crystal	symmetry	case	functional	remark	result
ordered Sc$_{0.5}$In$_{0.5}$N	R-3m	biaxially strained by +3% in the (10-10) plane	GW (G₀W₀@PBE)	-	calculated minimum vertical band gap 2.765 eV
CSi$_2$	P3m1	-	PBE	-	cell volume per atom 12.9 Å³/atom
CoLi$_7$Mn$_4$O$_{12}$	C2	biaxially strained by +2% in the (001) plane	PBEsol	not the ground state; doubtful	first-shell Li bond distance (max.) 2.251 Å
HfSeTe	-	isolated sheet, in the WSeTe lattice	LDA	doubtful	electron work function 4.59 eV